Crystal  Space group  Case  Theory  Remark  Result
ordered HgSe$_{0.25}$S$_{0.75}$  Pmn2$_1$  electrons as charge carriers  r2SCAN with spin–orbit coupling  The undoped crystal's own electrons and holes change the coefficient by 10 μV/K or more up to 10¹⁸ per cm³ at 300 K, up to 10¹⁹ at 600 K and up to 10¹⁹ at 900 K, and the second set's often at heavier doping and lower temperature too. Those values hang on the overlap, and on giving electrons and holes the same relaxation time. r2SCAN can close a real gap  Seebeck coefficient at 300 K (doping 1e+18 per cm³) -64 μV/K; Seebeck coefficient at 300 K (doping 1e+19 per cm³) -46 μV/K
AgAuCl$_4$ (silver gold chloride)  C2/c  free holes  r2SCAN with spin–orbit coupling  The undoped crystal's own electrons and holes change the coefficient by 10 μV/K or more up to 10¹⁸ per cm³ at 600 K and up to 10¹⁹ at 900 K, and the second set's often at heavier doping and lower temperature too. Those values, of which some even have their sign reversed, hang on the gap, and on giving electrons and holes the same relaxation time. r2SCAN usually makes a gap too narrow. HSE06 gives these bands a gap of 1.83 eV  Seebeck coefficient at 300 K (doping 1e+18 per cm³) 602 μV/K; Seebeck coefficient at 300 K (doping 1e+19 per cm³) 406 μV/K; Seebeck coefficient at 300 K (doping 1e+20 per cm³) 229 μV/K; Seebeck coefficient at 300 K (doping 1e+21 per cm³) 110 μV/K
AuGa$_5$Te$_8$ (gold gallium telluride)  C2  electrons as charge carriers  HSE06 with spin–orbit coupling  -  Seebeck coefficient at 300 K (doping 1e+18 per cm³) -282 μV/K; Seebeck coefficient at 300 K (doping 1e+19 per cm³) -132 μV/K; Seebeck coefficient at 300 K (doping 1e+20 per cm³) -53 μV/K
LiN$_3$·H$_2$O  P6$_3$/mcm  free holes  r2SCAN with spin–orbit coupling  -  Seebeck coefficient at 300 K (doping 1e+18 per cm³) 598 μV/K; Seebeck coefficient at 300 K (doping 1e+19 per cm³) 401 μV/K; Seebeck coefficient at 300 K (doping 1e+20 per cm³) 208 μV/K; Seebeck coefficient at 300 K (doping 1e+21 per cm³) 52 μV/K
C$_{18}$H$_6$Mg$_3$O$_{12}$  R$\bar{3}$  free holes  r2SCAN with spin–orbit coupling  The holes are so heavy that they may hop rather than move in bands, which the calculation assumes  Seebeck coefficient at 300 K (doping 1e+18 per cm³) 762 μV/K; Seebeck coefficient at 300 K (doping 1e+19 per cm³) 563 μV/K; Seebeck coefficient at 300 K (doping 1e+20 per cm³) 365 μV/K; Seebeck coefficient at 300 K (doping 1e+21 per cm³) 171 μV/K
BiAsTeSe$_2$  R3m  electrons as charge carriers  r2SCAN with spin–orbit coupling  The undoped crystal's own electrons and holes change the coefficient by 10 μV/K or more up to 10¹⁹ per cm³ at 600 K and up to 10¹⁹ at 900 K, and the second set's often at heavier doping and lower temperature too. Those values hang on the gap, and on giving electrons and holes the same relaxation time. r2SCAN usually makes a gap too narrow. HSE06 gives these bands a gap of 0.24 eV  Seebeck coefficient at 300 K (doping 1e+18 per cm³) -197 μV/K; Seebeck coefficient at 300 K (doping 1e+19 per cm³) -91 μV/K; Seebeck coefficient at 300 K (doping 1e+20 per cm³) -58 μV/K
HgInPSe  R3m  free holes  r2SCAN with spin–orbit coupling  The undoped crystal's own electrons and holes change the coefficient by 10 μV/K or more up to 10¹⁸ per cm³ at 300 K, up to 10¹⁹ at 600 K and up to 10¹⁹ at 900 K, and the second set's often at heavier doping and lower temperature too. Those values, of which some even have their sign reversed, hang on the gap, and on giving electrons and holes the same relaxation time. r2SCAN usually makes a gap too narrow. HSE06 gives these bands a gap of 0.55 eV  Seebeck coefficient at 300 K (doping 1e+18 per cm³) 403 μV/K; Seebeck coefficient at 300 K (doping 1e+19 per cm³) 240 μV/K; Seebeck coefficient at 300 K (doping 1e+20 per cm³) 122 μV/K; Seebeck coefficient at 300 K (doping 1e+21 per cm³) 44 μV/K
BeCN2  I-4m2  holes  HSE06 with spin–orbit coupling  -  Seebeck coefficient at 300 K (doping 1e+18 per cm³) 603 μV/K; Seebeck coefficient at 300 K (doping 1e+19 per cm³) 405 μV/K; Seebeck coefficient at 300 K (doping 1e+20 per cm³) 213 μV/K; Seebeck coefficient at 300 K (doping 1e+21 per cm³) 64 μV/K
YSi$_3$N$_5$  P2$_1$2$_1$2$_1$  free holes  r2SCAN with spin–orbit coupling  The holes are so heavy that they may hop rather than move in bands, which the calculation assumes  Seebeck coefficient at 300 K (doping 1e+18 per cm³) 729 μV/K; Seebeck coefficient at 300 K (doping 1e+19 per cm³) 531 μV/K; Seebeck coefficient at 300 K (doping 1e+20 per cm³) 333 μV/K; Seebeck coefficient at 300 K (doping 1e+21 per cm³) 138 μV/K
ordered Mg$_{0.5}$Hg$_{0.5}$S  P3m1  free holes  r2SCAN with spin–orbit coupling  The undoped crystal's own electrons and holes change the coefficient by 10 μV/K or more up to 10¹⁸ per cm³ at 900 K, and the second set's often at heavier doping and lower temperature too. Those values hang on the gap, and on giving electrons and holes the same relaxation time. r2SCAN usually makes a gap too narrow. HSE06 gives these bands a gap of 1.72 eV  Seebeck coefficient at 300 K (doping 1e+18 per cm³) 583 μV/K; Seebeck coefficient at 300 K (doping 1e+19 per cm³) 387 μV/K; Seebeck coefficient at 300 K (doping 1e+20 per cm³) 205 μV/K; Seebeck coefficient at 300 K (doping 1e+21 per cm³) 62 μV/K
Rb$_2$Ba$_3$Cu$_2$Sb$_2$S$_{10}$  C2/m  free holes  r2SCAN with spin–orbit coupling  The undoped crystal's own electrons and holes change the coefficient by 10 μV/K or more up to 10¹⁸ per cm³ at 900 K, and the second set's often at heavier doping and lower temperature too. Those values hang on the gap, and on giving electrons and holes the same relaxation time. r2SCAN usually makes a gap too narrow. HSE06 gives these bands a gap of 2.30 eV  Seebeck coefficient at 300 K (doping 1e+18 per cm³) 666 μV/K; Seebeck coefficient at 300 K (doping 1e+19 per cm³) 468 μV/K; Seebeck coefficient at 300 K (doping 1e+20 per cm³) 269 μV/K; Seebeck coefficient at 300 K (doping 1e+21 per cm³) 74 μV/K
CuP$_3$O$_8$  C2/m  electrons as charge carriers  HSE06 with spin–orbit coupling  -  Seebeck coefficient at 300 K (doping 1e+18 per cm³) -440 μV/K; Seebeck coefficient at 300 K (doping 1e+19 per cm³) -247 μV/K; Seebeck coefficient at 300 K (doping 1e+20 per cm³) -89 μV/K; Seebeck coefficient at 300 K (doping 1e+21 per cm³) -43 μV/K
orthorhombic CaCl$_2$  Pnnm  electrons as charge carriers  r2SCAN with spin–orbit coupling  -  Seebeck coefficient at 300 K (doping 1e+18 per cm³) -490 μV/K; Seebeck coefficient at 300 K (doping 1e+19 per cm³) -295 μV/K; Seebeck coefficient at 300 K (doping 1e+20 per cm³) -124 μV/K; Seebeck coefficient at 300 K (doping 1e+21 per cm³) -67 μV/K
Ag$_2$CO$_3$  P2$_1$/m  electrons as charge carriers  r2SCAN with spin–orbit coupling  The undoped crystal's own electrons and holes change the coefficient by 10 μV/K or more up to 10¹⁹ per cm³ at 900 K, and the second set's often at heavier doping and lower temperature too. Those values hang on the gap, and on giving electrons and holes the same relaxation time. r2SCAN usually makes a gap too narrow. HSE06 gives these bands a gap of 1.87 eV  Seebeck coefficient at 300 K (doping 1e+18 per cm³) -479 μV/K; Seebeck coefficient at 300 K (doping 1e+19 per cm³) -284 μV/K; Seebeck coefficient at 300 K (doping 1e+20 per cm³) -112 μV/K; Seebeck coefficient at 300 K (doping 1e+21 per cm³) -28 μV/K
Ca$_2$TiO$_4$ (calcium titanium oxide)  Fddd  electrons as charge carriers  r2SCAN with spin–orbit coupling  -  Seebeck coefficient at 300 K (doping 1e+18 per cm³) -446 μV/K; Seebeck coefficient at 300 K (doping 1e+19 per cm³) -253 μV/K; Seebeck coefficient at 300 K (doping 1e+20 per cm³) -93 μV/K; Seebeck coefficient at 300 K (doping 1e+21 per cm³) -24 μV/K
ordered CuIn$_{0.5}$Al$_{0.5}$SeS  C2  electrons as charge carriers  HSE06 with spin–orbit coupling  -  Seebeck coefficient at 300 K (doping 1e+18 per cm³) -273 μV/K; Seebeck coefficient at 300 K (doping 1e+19 per cm³) -107 μV/K; Seebeck coefficient at 300 K (doping 1e+20 per cm³) -29 μV/K